Simulation summary

FeAs2 (100) (Pnnm), 5.2 Å film; PBEsol; calculated VBM–CBM gap 0.00 eV [expt.: bulk FeAs2 (Pnnm): band gap = 0.22 eV (298 K)]